InGa3N4 [Cm], Pt on In's site
functional: the study of a defect (r2SCAN, against HSE06's band edges)
formation energy of the defect with the Fermi level at mid-gap, under growth conditions that favour it: 5.70 eV

MnSi2 [P4/mmm], (101) surface
functional: RPBE
remark: on (101), next to Mn
final-state energy EFS for H2 dissociation (adjacent fragments, RPBE): 0.15 eV

tetragonal ScGeO [P4/nmm], (101) face
functional: r2SCAN
H2 adsorption energy ΔE_ads in the molecular state from r2SCAN: -0.11 eV

monoclinic Sc5O7 [C2/m], (311) face
functional: r2SCAN+rVV10
work function φ: 1.51 eV